First-principles data

Calculations on a Zn_Si center (next to 1 Nb, 5 Pt and 2 Si) in orthorhombic NbPt2Si3 in Pmc21 (sublattice concentration 1/12) with DFT-PBEsol yield a D(E) averaged from about 0.4 eV below to about 0.4 eV above EF of 0.395 states/eV per atom. With DFT-r2SCAN, we obtain for a neutral Va_Cu center (9-fold site) in cuprostibite (Cu2Sb) (supercell size: 24 atoms) a D(E) averaged from about 0.4 eV below to about 0.4 eV above EF of 0.312 states/eV per atom. Calculations on ε-W2C with DFT (LDA) yield a D(E) averaged from about 0.4 eV below to about 0.4 eV above EF of 0.564 states/eV per atom. Calculations on a Sb_In center (next to 6 Te) in rhombohedral In4Te3 in R-3m (sublattice concentration 1/16) with DFT-r2SCAN (remark: doubtful) yield a D(E) averaged from about 0.4 eV below to about 0.4 eV above EF of 0.377 states/eV per atom. With DFT-PBE, we obtain for a neutral Va_Si center (site 3 of 9) in rhombohedral Si9C in R3m (supercell size: 40 atoms) a D(E) averaged from about 0.4 eV below to about 0.4 eV above EF of 0.125 states/eV per atom. With DFT-PBE, we obtain for a neutral W_Nb center in tetragonal NbW2 in I4/mmm (supercell size: 27 atoms) a D(E) averaged from about 0.4 eV below to about 0.4 eV above EF of 0.417 states/eV per atom. With DFT-PBE, we obtain for a C_N center in B1 ZrN (sublattice concentration 1/16) a D(E) averaged from about 0.4 eV below to about 0.4 eV above EF of 0.313 states/eV per atom. With DFT-r2SCAN, we obtain for a Zn_In center in rhombohedral InBP2 in R3m (Zn doping level: 25%) a D(E) averaged from about 0.4 eV below to about 0.4 eV above EF of 0.131 states/eV per atom. With DFT-PBE, we obtain for a S_P center in tetragonal Fe3P in I-4 (S doping level: 25%) a D(E) averaged from about 0.4 eV below to about 0.4 eV above EF of 0.913 states/eV per atom, a spin polarization near the Fermi level of -33.61 %, a total spin moment per cell of 22.98 Bohr magnetons and a maximum spin magnetic moment on a single atom of 2.271 Bohr magnetons. With DFT-PBEsol, we obtain for a neutral N_i center in hexagonal HfN in P63/mmc (supercell size: 36 atoms) a D(E) averaged from about 0.4 eV below to about 0.4 eV above EF of 0.222 states/eV per atom. With PBE+D3(BJ), we obtain for orthorhombic InGaAlAsSb2 in C222 a D(E) averaged from about 0.4 eV below to about 0.4 eV above EF of 0.384 states/eV per atom. Calculations on Cl substituting for S (next to 1 Nb and 2 Ta) in a sheet of Ta3NbS8 (1 in 24) with DFT-PBEsol (remark: doubtful) yield a D(E) averaged from about 0.4 eV below to about 0.4 eV above EF of 0.553 states/eV per atom. With WC, we obtain for an As_Ge center in tetragonal ordered Sn0.5Ge0.5 in I-4m2 (+1.5% equibiaxial strain parallel to (001), As doping level 25%) a D(E) averaged from about 0.4 eV below to about 0.4 eV above EF of 0.324 states/eV per atom. With PBE+D3(BJ), we obtain for a Ta_Nb center in trigonal NbWS2Te2 in P3m1 (Ta doping level: 11.1%) (remark: doubtful: the cells may differ in a second way, such as a distortion that only some of them made, so their differences needn't come from the stated change) a D(E) averaged from about 0.4 eV below to about 0.4 eV above EF of 0.418 states/eV per atom. With optB86b-vdW, we obtain for vanadium at the niobium position in trigonal HfNbS4 in P-3m1 (sublattice concentration 1/4) a D(E) averaged from about 0.4 eV below to about 0.4 eV above EF of 0.396 states/eV per atom, a total spin moment per cell of 0.004 Bohr magnetons and a maximum spin magnetic moment on a single atom of 0.003 Bohr magnetons. With DFT-r2SCAN, we obtain for L12 Pd3Pt (remark: doubtful) a D(E) averaged from about 0.4 eV below to about 0.4 eV above EF of 1.501 states/eV per atom. With DFT-PBEsol, we obtain for a neutral Co_P center (next to 3 Co and 2 Ni) in monoclinic Co3Ni3P2As4 in Cm (supercell size: 24 atoms) a D(E) averaged from about 0.4 eV below to about 0.4 eV above EF of 0.583 states/eV per atom, a spin polarization near the Fermi level of -19.59 %, a total spin moment per cell of 3.1 Bohr magnetons and a maximum spin magnetic moment on a single atom of 1.723 Bohr magnetons. With rev-vdW-DF2, we obtain for a Cl_S center (site 3 of 6) in monoclinic MoReS3Se in Pm (Cl doping level: 8.33%) (remark: doubtful: the cells may differ in a second way, such as a distortion that only some of them made, so their differences needn't come from the stated change) a D(E) averaged from about 0.4 eV below to about 0.4 eV above EF of 0.348 states/eV per atom. Calculations on a neutral Va_Al center (site 1 of 4) in orthorhombic TiTaAl4 in Imma (supercell size: 24 atoms) with DFT-PBEsol yield a D(E) averaged from about 0.4 eV below to about 0.4 eV above EF of 0.505 states/eV per atom. Calculations on a Hf_Ti center in fcc Ti (sublattice concentration 1/27) with DFT-PBE yield a D(E) averaged from about 0.4 eV below to about 0.4 eV above EF of 1.697 states/eV per atom. Calculations on a Co_Cu center in hexagonal NiCu in P-6m2 (Co doping level: 5.56%) with DFT-PBEsol yield a D(E) averaged from about 0.4 eV below to about 0.4 eV above EF of 1.140 states/eV per atom, a spin polarization near the Fermi level of -32.88 % and a total spin moment per cell of 6.694 Bohr magnetons. Calculations on triclinic TaNbW2S8 in P1 with DFT (LDA) yield a D(E) averaged from about 0.4 eV below to about 0.4 eV above EF of 0.419 states/eV per atom. With DFT-PBEsol, we obtain for a neutral Se vacancy (6-fold site) in Ti3Se4 in P63/m (28-atom cell) a D(E) averaged from about 0.4 eV below to about 0.4 eV above EF of 0.665 states/eV per atom. Calculations on Cr substituting for Ta in TaVS4 in P-6m2 (1 in 4) with PBE+D3(BJ) yield a D(E) averaged from about 0.4 eV below to about 0.4 eV above EF of 0.476 states/eV per atom, a spin polarization near the Fermi level of -27.61 %, a total spin moment per cell of 4.574 Bohr magnetons and a maximum spin magnetic moment on a single atom of 1.213 Bohr magnetons. With DFT (LDA), we obtain for a neutral Cu_i center in trigonal SnGeSi in P3m1 (supercell size: 24 atoms) a D(E) averaged from about 0.4 eV below to about 0.4 eV above EF of 0.143 states/eV per atom. With DFT-PBE, we obtain for Ru substituting for Co (next to 4 Co, 4 Mo and 4 Rh) in TiMoRh3Co3 in P4mm (1 in 12) a D(E) averaged from about 0.4 eV below to about 0.4 eV above EF of 0.876 states/eV per atom. Calculations on Nb with DFT-PBE (remark: doubtful) yield a D(E) averaged from about 0.4 eV below to about 0.4 eV above EF of 1.402 states/eV per atom. Calculations on 1T-NiTe2 in P-3m1 with DFT-PBEsol yield a D(E) averaged from about 0.4 eV below to about 0.4 eV above EF of 0.520 states/eV per atom. With DFT-PBEsol, we obtain for a Mn_Ru center in cubic LaRu4P12 in Im-3 (sublattice concentration 1/8) a D(E) averaged from about 0.4 eV below to about 0.4 eV above EF of 0.261 states/eV per atom, a spin polarization near the Fermi level of -34.67 %, a total spin moment per cell of 1.934 Bohr magnetons and a maximum spin magnetic moment on a single atom of 1.620 Bohr magnetons. Calculations on a Zn_Al center (next to 8 Al, 3 Mo and 1 Ti) in monoclinic TiMoAl6 in C2/m (sublattice concentration 1/18) with MS2 yield a D(E) averaged from about 0.4 eV below to about 0.4 eV above EF of 0.281 states/eV per atom. With DFT-r2SCAN, we obtain for orthorhombic NbPS in Immm (remark: doubtful) a D(E) averaged from about 0.4 eV below to about 0.4 eV above EF of 0.479 states/eV per atom. Calculations on Cl substituting for Se (next to 3 Mo) in TaMoSe4 in P-6m2 (1 in 16) with optB88-vdW yield a D(E) averaged from about 0.4 eV below to about 0.4 eV above EF of 0.451 states/eV per atom.